a-In-Zn-O (cation ratio In:Zn = 1:1), O atom (bonded to 1 In and 2 Zn; to 2 In and 2 Zn without the defect; 3.13 Å from the defect) at an O vacancy holding one H (charge -1; as H on metal; the missing O was bonded to 1 In and 2 Zn; nearest metals Zn at 1.8 Å, In at 2.4 Å, Zn at 2.4 Å, In at 3.4 Å and Zn at 3.7 Å) / HSE06 on r2SCAN geometries (remark: such values missed their lab check; a learned potential made the glass; it may ionize in a larger cell; metals trap two of the electrons, and in HSE06 such forms are almost never as stable as charge +1) / electric quadrupole coupling constant C_Q of the O-17 nucleus 4.90 MHz